Calculated properties

cleavage of the Si–N bond in the silicon nitride model cluster SiF3-NHSiH3 by aqueous HF2⁻ in the presence of NH4⁺, explicit solvation by 3 extra waters, 1 molar etchant in preassociated form, associative channel | ωB97M-V/C-PCM//B3LYP-D4 (remark: this method missed its lab check; ωB97M-V's Si-N barriers are far below those from measured etch rates) | log10 of the Eyring rate constant per bond (s⁻¹) at 25 °C and 1 M preassociated etchant 6.2
scission by HF(aq) with H3PO4(aq) of the Si–N bond in the Si(NHSiH3)(OH)2-NHSiH3 cluster model of SiN_x, explicit solvation by 3 extra waters, 1 molar etchant in preassociated form, associative channel | r2SCAN-D4/SMD//B3LYP-D4 (remark: this method missed its lab check; the change with temperature is unreliable; ωB97M-V's Si-N barriers are far below those from measured etch rates) | log10 of the Eyring rate constant per bond (s⁻¹) at 80 °C and 1 M preassociated etchant 6.6 | log10 of the Eyring rate constant per bond (s⁻¹) at 160 °C and 1 M preassociated etchant 5.7
reaction in water of the HF2⁻ anion with the silicon nitride model compound SiF3-NHSi(NH2)3 to break the Si–N bond, 1 M etchant, 3 more waters treated explicitly, associative channel | ωB97M-V/C-PCM//B3LYP-D4 (remark: this method missed its lab check; the change with temperature is unreliable; another path, with a much lower barrier, may be taken instead; ωB97M-V's Si-N barriers are far below those from measured etch rates) | log₁₀(k_TST/s⁻¹) per bond (80 °C, [etchant] = 1 M) 4.0
the aqueous cleavage of the Ge-Si bond of GeH(SiH3)2-SiH3 (a cluster model of SiGe) by F⁻ with NH4⁺, 3 further explicit waters, etchant at 1 mol/L, its parts already together, direct path with no adduct | LC-ωPBE-D3(BJ)/SMD//B3LYP-D4 (remark: this method missed its lab check; the change with temperature is unreliable; ωB97M-V's barriers for Ge and SiGe are far above those from measured etch rates) | log10 of the Eyring rate constant per bond (s⁻¹) at 80 °C and 1 M preassociated etchant -16.9
hydrolysis of the Ge–O bond in the GeO2 cluster model Ge(OH)3-OGe(OH)3 by H2O in aqueous solution, no extra explicit H2O, [etchant] = 1 M, direct route, no adduct | PBE0-D3(BJ)/SMD//B3LYP-D4 (remark: this method missed its lab check; the change with temperature is unreliable) | log10 of the per-bond transition state theory rate in s⁻¹ at 80 °C in pure H2O -2.9 | log10 of the per-bond transition state theory rate in s⁻¹ at 160 °C in pure H2O -1.0
the aqueous cleavage of the Ti-O bond of Ti(OH)3-OTi(OH)3 (a cluster model of TiO2) by H3PO4, 1 further explicit water, etchant at 1 mol/L, a path on which the metal first binds the new group | LC-ωPBE-D3(BJ)/SMD//B3LYP-D4 (remark: this method missed its lab check; the change with temperature is unreliable; rough, as its top isn't a saddle; B3LYP-D4 and ωB97M-V disagree, so the saddle may be misplaced; the metal has fewer neighbors than in many solids, so may react far more easily than its film; the metal may hold too few waters; ωB97M-V's barriers on metals are below measured ones; forms with a further bridge, which can be much lower, were left out) | log₁₀(k_TST/s⁻¹) per bond (80 °C, [etchant] = 1 M) 5.8 | log₁₀(k_TST/s⁻¹) per bond (160 °C, [etchant] = 1 M) 6.9
the aqueous oxidation of the Si-C bond of Si(OSiH3)2(OH)-CH3 (a cluster model of a low-k organosilicate) by HO2⁻, 3 further explicit waters, etchant at 1 mol/L, multistep oxidation | PBE0-D3(BJ)/SMD//B3LYP-D4 (remark: this method missed its lab check; the change with temperature is unreliable) | log₁₀(k_TST/s⁻¹) per bond (80 °C, [etchant] = 1 M) -4.8
aqueous reaction Zn(OH)(H2O)2-OIn(OH)2(H2O) + H3PO4 (Zn-O scission, cluster model of In, Ga, Zn or Sn oxide, e.g. IGZO, ITO), 3 additional explicit water molecules, 1 M etchant, pathway in which the metal first binds the incoming group | LC-ωPBE-D3(BJ)/SMD//B3LYP-D4 (remark: this method missed its lab check; the change with temperature is unreliable; a lower path may exist; the metal has fewer neighbors than in many solids, so may react far more easily than its film; the metal may hold too few waters; ωB97M-V's barriers on metals are below measured ones; forms with a further bridge, which can be much lower, were left out) | log₁₀(k_TST/s⁻¹) per bond (80 °C, [etchant] = 1 M) 8.0 | log₁₀(k_TST/s⁻¹) per bond (160 °C, [etchant] = 1 M) 9.0
cleavage of the Ti–O bond of the titanium silicate cluster model TiF3-OSi(OH)3 by OH⁻ in water, 3 additional explicit water molecules, 1 M etchant, hydrolysis | ωB97M-V/C-PCM//B3LYP-D4 (remark: this method missed its lab check; the change with temperature is unreliable; the metal has fewer neighbors than in many solids, so may react far more easily than its film; the metal may hold too few waters; ωB97M-V's barriers on metals are below measured ones; forms with a further bridge, which can be much lower, were left out) | log₁₀(k_TST/s⁻¹) per bond (80 °C, [etchant] = 1 M) 8.1
hydrolytic cleavage of the indium–arsenic bond of the InAs model compound InCl2(H2O)-AsH2 by H3O⁺ in aqueous acid, 3 additional explicit water molecules, 1 M etchant, hydrolysis | r2SCAN-D4/SMD//B3LYP-D4 (remark: this method missed its lab check; the change with temperature is unreliable; the metal has fewer neighbors than in many solids, so may react far more easily than its film; the metal may hold too few waters; ωB97M-V's barriers on metals are below measured ones) | log₁₀(k_TST/s⁻¹) per bond (80 °C, [etchant] = 1 M) 2.2 | log₁₀(k_TST/s⁻¹) per bond (160 °C, [etchant] = 1 M) 2.4
Si–H bond scission by F⁻(aq) in the silicon model cluster SiH(SiH3)(OH)–H, 1 M etchant, 3 more waters treated explicitly, associative channel | r2SCAN-D4/SMD//B3LYP-D4 (remark: this method missed its lab check; the change with temperature is unreliable) | log₁₀(k_TST/s⁻¹) per bond (80 °C, [etchant] = 1 M) 2.1
oxidation of the Si-Si bond in the silicon cluster model Si(SiH3)2(OH)-SiH3 by H2O2 in aqueous solution, microsolvated by 4 additional H2O, c(etchant) = 1 mol/L, oxidation in multiple steps | r2SCAN-D4/SMD//B3LYP-D4 (remark: this method missed its lab check; the change with temperature is unreliable) | log₁₀(k_TST/s⁻¹) per bond (80 °C, [etchant] = 1 M) 2.0
aqueous oxidation of the Ge-Ge bond of GeH3-GeH3 (a cluster model of germanium) by H2O2 with HF, extra explicit H2O: 3, etchant: 1 M and preassociated, oxidation: single-step | LC-ωPBE-D3(BJ)/SMD//B3LYP-D4 (remark: this method missed its lab check; the change with temperature is unreliable; B3LYP-D4 and ωB97M-V disagree, so the saddle may be misplaced; ωB97M-V's barriers for Ge and SiGe are far above those from measured etch rates) | log10 of the Eyring rate constant per bond (s⁻¹) at 80 °C and 1 M preassociated etchant -17.5
OH⁻-induced Si–Si cleavage of SiF3-Si(OH)3 in water (cluster model for Si), 1 M etchant, 3 more waters treated explicitly, associative channel | r2SCAN-D4/SMD//B3LYP-D4 (remark: this method missed its lab check; the change with temperature is unreliable) | log₁₀(k_TST/s⁻¹) per bond (80 °C, [etchant] = 1 M) -1.2
aqueous Si-N acid hydrolysis of Si(NH2)3-NH2 (SiN cluster model) with H3O⁺, 1 M etchant, 2 more waters treated explicitly, associative channel | LC-ωPBE-D3(BJ)/SMD//B3LYP-D4 (remark: this method missed its lab check; the change with temperature is unreliable; ωB97M-V's Si-N barriers are far below those from measured etch rates) | log₁₀(k_TST/s⁻¹) per bond (80 °C, [etchant] = 1 M) 7.2 | log₁₀(k_TST/s⁻¹) per bond (160 °C, [etchant] = 1 M) 8.5
the aqueous cleavage of the Si-O bond of Si(OH)3-OPO(OH)2 (a cluster model of phosphosilicate glass) by water (helped by NH3), 3 further explicit waters, etchant at 1 mol/L, associative path | r2SCAN-D4/SMD//B3LYP-D4 (remark: this method missed its lab check; the change with temperature is unreliable) | log₁₀(k_TST/s⁻¹) per bond (80 °C, [etchant] = 1 M) 5.6
aqueous AlF2(H2O)-OAl(OH)2(H2O) + H2O2 reaction (Al–O cleaved, etchant O–O bond preserved, Al2O3 cluster model), 3 additional explicit water molecules, 1 M etchant, pathway in which the metal first binds the incoming group | PBE0-D3(BJ)/SMD//B3LYP-D4 (remark: this method missed its lab check; the change with temperature is unreliable; the metal has fewer neighbors than in many solids, so may react far more easily than its film; the metal may hold too few waters; ωB97M-V's barriers on metals are below measured ones; forms with a further bridge, which can be much lower, were left out) | log₁₀(k_TST/s⁻¹) per bond (80 °C, [etchant] = 1 M) 3.4
the aqueous cleavage of the Si-B bond of SiF3-BH3⁻ (a cluster model of boron-doped silicon) by water, 3 further explicit waters, in pure water, associative path | LC-ωPBE-D3(BJ)/SMD//B3LYP-D4 (remark: this method missed its lab check; the change with temperature is unreliable) | log10 of the per-bond transition state theory rate in s⁻¹ at 80 °C in pure H2O -8.7 | log10 of the per-bond transition state theory rate in s⁻¹ at 160 °C in pure H2O -6.3
hydrolysis of Si(OH)3–OSi(OH)F2 (a cluster mimicking SiO2) at the Si–O bond promoted by H3PO4(aq), 1 M etchant, 3 more waters treated explicitly, associative channel | ωB97M-V/SMD//B3LYP-D4 (remark: this method missed its lab check) | log₁₀(k_TST/s⁻¹) per bond (25 °C, [etchant] = 1 M) -0.1 | Eyring log(k2/M⁻¹ s⁻¹) per bond at 25 °C and infinite dilution 0.2
the aqueous cleavage of the Al-P bond of AlCl2(H2O)-PH2 (a cluster model of AlP) by water, 3 further explicit waters, in pure water, hydrolysis | r2SCAN-D4/SMD//B3LYP-D4 (remark: this method missed its lab check; the change with temperature is unreliable; the metal has fewer neighbors than in many solids, so may react far more easily than its film; the metal may hold too few waters; ωB97M-V's barriers on metals are below measured ones) | log10 of the per-bond transition state theory rate in s⁻¹ at 80 °C in pure H2O 9.4 | log10 of the per-bond transition state theory rate in s⁻¹ at 160 °C in pure H2O 9.3
Sc-O bond scission of Sc(OH)2(H2O)-OSi(OH)3 by water in aqueous solution, as a cluster model of Sc silicate, hydrolysis in pure water, 3 additional explicit water molecules | PBE0-D3(BJ)/SMD//B3LYP-D4 (remark: this method missed its lab check; the change with temperature is unreliable; the metal has fewer neighbors than in many solids, so may react far more easily than its film; the metal may hold too few waters; ωB97M-V's barriers on metals are below measured ones; forms with a further bridge, which can be much lower, were left out) | log10 of the per-bond transition state theory rate in s⁻¹ at 80 °C in pure H2O 5.7 | log10 of the per-bond transition state theory rate in s⁻¹ at 160 °C in pure H2O 6.7
cleavage of the Ti–O bond of the titanium silicate cluster model Ti(OH)3-OSi(OH)3 by HF2⁻ in water, 3 additional explicit water molecules, 1 M etchant, pathway in which the metal first binds the incoming group | PBE0-D3(BJ)/SMD//B3LYP-D4 (remark: this method missed its lab check; the change with temperature is unreliable; the metal has fewer neighbors than in many solids, so may react far more easily than its film; the metal may hold too few waters; ωB97M-V's barriers on metals are below measured ones; forms with a further bridge, which can be much lower, were left out) | log₁₀(k_TST/s⁻¹) per bond (80 °C, [etchant] = 1 M) 8.9
reaction Ge(GeH3)(OH)2-GeH3 + OH⁻ (Ge-Ge cleavage, aqueous, Ge cluster model), associative path, 1 extra explicit water, 1 M etchant | PBE0-D3(BJ)/SMD//B3LYP-D4 (remark: this method missed its lab check; the change with temperature is unreliable; with so few waters the barrier may be far off; ωB97M-V's barriers for Ge and SiGe are far above those from measured etch rates) | log₁₀(k_TST/s⁻¹) per bond (80 °C, [etchant] = 1 M) 3.7
Ge(SiH3)2(OH)-H + HO2⁻ reaction (Ge-H oxidation in water, cluster model of SiGe), oxidation in a single elementary step, 1 molar etchant, 3 more waters included explicitly | ωB97M-V/C-PCM//B3LYP-D4 (remark: this method missed its lab check; the change with temperature is unreliable; probably too high, as this functional overestimates saddles with a long O-O bond; ωB97M-V's barriers for Ge and SiGe are far above those from measured etch rates) | log₁₀(k_TST/s⁻¹) per bond (80 °C, [etchant] = 1 M) -3.8